Computed values

LaGa2Si2 [P-3m1] / PET-OMat-S (machine-learned potential) / lowest q = 0 optical phonon frequency ν_opt (minus sign if imaginary) 83.70 cm^-1
SrOF [C2/m] / r2SCAN+D3(BJ) (remark: doubtful) / hole conductivity effective mass (directional harmonic mean) 9.225 mₑ
Ca4RbP2As [P4/mmm] / PET-OMat-S (machine-learned potential) / lowest q = 0 optical phonon frequency ν_opt (minus sign if imaginary) -27.79 cm^-1
YSn [Cmcm] / r2SCAN meta-GGA / calculated Eg 0.00 eV
RbTaSICl3 [P1] / DFT (PBEsol) / Voigt–Reuss–Hill shear modulus 4.98 GPa / Young's modulus (Voigt–Reuss–Hill average) 12.30 GPa / maximum phonon frequency at Γ (simulation cell) 457.1 cm^-1 / Poisson's ratio from the Hill-averaged bulk and shear moduli 0.236 / longitudinal wave velocity of the polycrystalline aggregate 1.881 km s⁻¹ / transverse elastic wave velocity in the polycrystal 1.105 km s⁻¹
V4WTa [Cmmm] / AM05 / calculated Eg 0.00 eV
AgRhCo4Al6 [I4/mmm] / r2SCAN meta-GGA / E_f -0.52 eV per atom
MgBa3O4 [P63/mmc] / DFT (PBEsol) / calculated Eg 0.52 eV